At the PBEsol level, cubic AuSbSn in F-43m shows a formation energy of -0.07 eV/atom. At the B3PW91 level, orthorhombic PdK2S2 in Immm shows a theoretical band gap of 2.57 eV. According to SOGGA, tetragonal Pb4PdPt in P4/mmm has a theoretical band gap of 0.00 eV. According to PET-OMAD-S (machine-learned potential), tetragonal ZrSrO2Se in P4mm (remark: without LO-TO splitting) has a highest zone-center phonon of 474 cm-1. At the vdW-DF-C09 level, monoclinic PtPd in C2/m shows a volume of 14.7 Å³/atom. According to TASK, rhombohedral BiRbSe2 in R-3m has an electron effective mass of 0.25 m_e. According to HSEsol+SOC, 2H-tantalum(IV) sulfide (uniaxial [1-100] strain of -1.5%) has a density of states within about 0.2 eV of the Fermi level of 0.524 states/eV per atom. According to PBEsol, tetragonal CoRu2Hf3 in P4/mmm has a formation energy of -0.62 eV/atom. According to SG4, LuPt in Cmcm (remark: without LO-TO splitting) has a highest zone-center phonon of 141 cm-1. According to r2SCAN, rhombohedral Al2CuNiPt2 in R3m (shear strain of +6.75% between the [1-100] and [11-20] directions) has a mean distance to the nearest neighbour of 2.468 Å, a shortest distance from Al to its first shell of neighbours of 2.451 Å and a longest distance from Al to its first shell of neighbours of 2.545 Å. At the PBEsol level, K2Li3I5 in C2/m shows a bulk modulus of 14 GPa. According to r2SCAN, tetragonal YLiS2 in I4_1/amd (biaxially strained by +1.6% in the (001) plane, cell otherwise fixed) has a static dielectric constant of 25.1. At the LDA level, tetragonal perovskite potassium niobium oxide (uniaxial [001] strain of +2%) shows a lowest optical phonon at the zone centre (negative if imaginary) of 64.45 cm⁻¹, a mean electronic relative permittivity of 5.723, a long-wavelength refractive index (mean over directions) of 2.392 and a birefringence (extraordinary less ordinary index) of -0.221. As measured, unstrained KNbO3 (Amm2) has an electronic permittivity of 4.69, a refractive index of 2.3 and a size of the birefringence of 0.1478 (single crystal). At the HSE06 level, monoclinic PbSn2Ba6Ge3 in C2 shows a density of states within about 0.4 eV of the Fermi level of 0.301 states/eV per atom and an energy of mixing from Ba2SnGe and Ba2PbGe in the Amm2 structure of 0.035 meV/atom. According to LDA, MgZr2Al in P4/mmm has a density of states within about 0.2 eV of the Fermi level of 0.668 states/eV per atom, a mean Fermi velocity of 3.584 10⁵ m/s, a shear modulus (Hill average) of 44.48 GPa, a Young's modulus (Hill average) of 114.0 GPa, an elastic constant C11 of 134.5 GPa and an elastic constant C12 of 76.19 GPa. According to evGW0@r2SCAN, tetragonal GaAuI4 in I-4 (in the AgGaI4 lattice) has a theoretical band gap of 3.68 eV. According to PBEsol, tetragonal In3Au2Sb in P-4m2 has a bulk modulus of 74 GPa. At the PBEsol level, tetragonal RhCoSi4 in P4/mmm shows a density of states within about 0.4 eV of the Fermi level of 0.283 states/eV per atom, a shear modulus (Hill average) of 58.99 GPa, a Young's modulus (Hill average) of 159.3 GPa, a highest zone-centre vibration of the computed cell of 439.0 cm⁻¹, a Poisson's ratio (Hill average) of 0.350 and a longitudinal speed of sound in a polycrystal of 6.773 km/s. According to LDA, cubic InAg4La in F-43m has a formation energy of -0.30 eV/atom. At the r2SCAN level, tetragonal PdNiZr4 in I422 shows a lowest optical phonon at the zone centre (negative if imaginary) of 113.0 cm⁻¹. At the r2SCAN level, ScZnIn in F-43m shows a volume of 21.3 Å³/atom. According to PET-OMat-S (machine-learned potential), tetragonal IrMo2Si3 in P4/mmm (remark: without LO-TO splitting) has a highest zone-center phonon of 334 cm-1. At the SevenNet-0 (machine-learned potential) level, tetragonal CuSc2Mg2 in I4/mmm (uniaxial [100] strain of -1.5%) (remark: without LO-TO splitting) shows a highest zone-center phonon of 210 cm-1. According to rVV10, monoclinic CdSn2O2Cl2 in C2/m (in the Sn2ZnO2Cl2 lattice) (remark: without LO-TO splitting) has a highest zone-center phonon of 490 cm-1.